First-principles data

Crystal; Symmetry; Case; Functional; Remark; Result
TiPdP; -; (001) film, about 11 Å thick (on the ordered crystal's own axes), with V for the outermost Ti; PBEsol; -; calculated band gap 0.00 eV
orthorhombic B4 Re1 U1; Cmmm, no. 65; -; r2SCAN; -; formation energy per atom -0.55 eV atom⁻¹
Rb2CdPb; Cmcm; -; r²SCAN+rVV10; -; "calculated maximum bandgap in the neighbourhood of the Fermi energy 0.280 eV; calculated electronic gap between occupied and empty levels 0.280 eV"
tetragonal Cu4 La5 Zn1; P4/mmm, no. 123; -; r²SCAN+D4; doubtful: it includes the strain energy of another functional's geometry; formation energy per atom -0.13 eV atom⁻¹